Within TM, a V_{Pt}⁰ center in hexagonal LaPt2Al3 (space group P6/mmm) (36-atom cell, μ_i = μ_i(pure element)) (remark: doubtful: it includes the strain energy of another functional's geometry) is found to have a defect formation enthalpy ΔH_f of 2.43 eV. a (0 0 1)-oriented orthorhombic Pd4Au surface (space group Immm) (thickness t = 6.9 Å) was studied in optPBE-vdW (remark: doubtful: it includes the strain energy of another functional's geometry), where its surface energy γ equals 1.76 J/m^2. Within r2SCAN+rVV10, monoclinic CoPt3Ni2 (space group C2/m) is found to have a magnetic moment per atom of 0.81 μ_B/atom. Within PBEsol, vanadium incorporated on the Cr sublattice in hexagonal TiCr (space group P6_3/mmc) (substituted fraction x = 1/18) is found to have an electronic density of states near the Fermi level (within about 0.4 eV) of 1.269 states/eV per atom.